* anti-CdI2-type dititanium monoxide: RPBE//rev-vdW-DF2 (remark: not checked against measurements) E_f -1.66 eV/atom
* gas-phase ion-pair formation e⁻ + NiCpH → NiCp⁺ + H⁻ + e⁻: r²SCAN-D4//ωB97X-D3(BJ) (remark: not checked against measurements) minimum energy thermochemically required for the reaction at 0 K 9.06 eV
* (2×1) phase of H-covered Si(001), reaction H* + H* → H2(g) (recombinative desorption) at the two atoms of one dimer (Ge-H and Ge-H), periodic surface cell, 2.36 nm²: transition-state theory on ωB97M-V//r²SCAN+rVV10 (remark: r2SCAN+rVV10 missed its lab check on barriers) log₁₀ of the first-order rate constant for barrier crossing at 400 °C, in s⁻¹ -5.3, log₁₀ of the first-order rate constant for barrier crossing at 600 °C, in s⁻¹ -0.9, log₁₀ of the first-order rate constant for barrier crossing at 800 °C, in s⁻¹ 1.8, log₁₀ of the first-order rate constant for barrier crossing at 1000 °C, in s⁻¹ 3.7
* a 2-atom Cu cluster on monolayer MoSe2, unreacted with the surface: HSE06+D3(BJ)//r²SCAN+rVV10 (remark: the same calculation in r2SCAN+rVV10 missed its lab check) energy of the heaped or upright form less the flat-lying form 0.03 eV
* clean Ru(0001), C atom (bonded to 2 H, C and Al) of intact adsorbed AlEt3, adsorbate coverage of 0.99 per nm²: PBEsol ΔSCF on r²SCAN+rVV10 geometries (remark: not checked against measurements; partly dissociated, with a bond stretched by over 18%) core-level C 1s binding-energy shift (relative to C bonded to 2 H, C and Al in gaseous AlEt3, after adding the adsorbate-free surface's work function) -0.76 eV
* amorphous Al2O3 film surface with an areal OH density of 7.2/nm², reaction O-H* + Mo(PhEt)2 → O-Mo(PhEt)(PhEt·H)* (Mo(PhEt)2 = bis(ethylbenzene)molybdenum) at a full inhibitor layer of bis(dimethylamino)dimethylsilane (bound by SiMe2(NMe2)2 + H* → SiC4H12N* + C2H7N; 1.8 per nm²), simulation cell cross-section 1.11 nm²: r²SCAN+rVV10 (remark: not checked against measurements; a spectator ligand has slipped on or left its metal; an unconfirmed saddle; crowded by its periodic images; one patch of a glass that a learned potential made; the slab has a lower form) surface reaction barrier starting from the adsorbed state 3.21 eV
* gaseous GaF2, name: gallium difluoride: ωB97M-V without VV10//ωB97X-D3(BJ) μ_tot 2.57 D
* the gas-phase dissociative ionization e⁻ + RhMe3 → RhMe2 + CH3⁺ + 2 e⁻: B2GP-PLYP-D3(BJ)//ωB97X-D3(BJ) (remark: not checked against measurements) minimum energy thermochemically required for the reaction at 0 K 12.31 eV
* CH3CH2CHC(a) → CH3CHCHC(a) + H(a) on the Ni(111) facet: harmonic transition-state theory on RPBE//rev-vdW-DF2 log10 of the forward rate coefficient in s⁻¹ at 200 °C 3.2, log10 of the forward rate coefficient in s⁻¹ at 300 °C 4.9, log10 of the forward rate coefficient in s⁻¹ at 400 °C 6.1, log10 of the reverse rate constant in s⁻¹ at 300 °C, per site at unit coverages 7.5
* the first transition state in the aqueous cleavage of the Si-N bond of Si(NH2)2(OH)-NHSiH3 (a cluster model of silicon nitride) by H3PO4, 3 further explicit waters, etchant at 1 mol/L, associative path; at this point: Si-O forms and 3 H transfers: B3LYP-D4/C-PCM distance between the central Si and the leaving N 1.726 Å, modulus of the imaginary frequency ω_i 585 cm^-1, Si···O distance for the bond being formed 1.971 Å, ∠(incoming group···central atom–leaving group) 87 degrees
* ZnInGaO4 (R3m), Li on In's site, ordered model, charge -2, no free-carrier scattering, 1e20 defects/cm³: HSE06 (partly with r²SCAN force constants) + T-matrix and Boltzmann transport (remark: the same calculation in r2SCAN missed its lab check on dopants that give free carriers; the defect's scattering is probably a little low; the real, disordered material conducts heat much less well; rough, as an atom is too loosely held to be harmonic) average phonon-defect scattering rate at 0.5 THz 0.078 ns⁻¹, average phonon-defect scattering rate at 1 THz 1.1 ns⁻¹, average phonon-defect scattering rate at 1.5 THz 4.9 ns⁻¹, average phonon-defect scattering rate at 2 THz 12 ns⁻¹, average phonon-defect scattering rate at 3 THz 68 ns⁻¹, average phonon-defect scattering rate at 4 THz 100 ns⁻¹
* aqueous [PbCl4(H2O)]²⁻, roughly square pyramidal, singlet: B3LYP-D4/C-PCM with no outer waters shortest bonded Pb–Cl distance 2.791 Å, longest Pb–Cl bond length 3.060 Å, length of the Pb–O(aqua) bond 2.602 Å